A random alloy of W0.949Sn0.051S2 in R3m was studied in r2SCAN+rVV10, where its mixing energy equals 46.6 meV/atom, its interaction parameter equals 2.874 eV per shared site, its density equals 7.37 g/cm³ and its volume above Vegard's law equals 0.3 %.
A statistically disordered mixed crystal of Cu$_2$GeTe$_{1.467}$Se$_{1.533}$ in Imm2 was studied in r2SCAN+rVV10, where its mixing energy equals 15.2 meV/atom, its interaction parameter equals 0.122 eV per shared site, its density equals 5.93 g/cm³ and its volume above Vegard's law equals 0.1 %.
A statistically disordered mixed crystal of Cu$_{0.75}$Ag$_{0.25}$AlTe$_2$ in I$\bar{4}$2d was studied in r2SCAN+rVV10, where its mixing energy equals 4.7 meV/atom, its interaction parameter equals 0.099 eV per shared site, its density equals 5.33 g/cm³ and its volume above Vegard's law equals 0.0 %.
Within r2SCAN meta-GGA, a statistically disordered mixed crystal of AgGa(S$_{0.625}$Se$_{0.375}$)$_2$ in I$\bar{4}$2d is found to have a mixing energy of 5.3 meV/atom, an interaction parameter of 0.045 eV per shared site, a density of 5.06 g/cm³ and a volume above Vegard's law of -0.2 %.